Computed values

CuHf2Rh (P4/mmm)
functional: HSE06 hybrid DFT
ΔH_f: -0.53 eV per atom

LaZn2Ge2 (P-3m1)
functional: r2SCAN+SOC
ΔH_f: -0.45 eV per atom